1. NaCl-type BaO, gap: G0W0, wavelength: 589, thickness: 500: r2SCAN with independent particles and G0W0's gap polarization-dependent absorption edge shift 0.00 eV, linear absorption coefficient at a wavelength of 589 nm 0.00 per μm, ε_∞ (IPA) 3.55, Abbe number V_d 33.4 [observed: electronic permittivity 3.83 (rocksalt)]